Calculated properties

We ran PW91 on indium phosphide (InP) ((111)-plane biaxial strain: -1%) and found that its hole mass (harmonic mean over directions) is 0.104 m_e, its energy relative to the unstrained cell is 2.216 meV/atom and its mean in-plane stress, positive in tension is -1.352 GPa. In experiments on unstrained InP (F-43m), the hole mass is 0.56 m_e (300 K).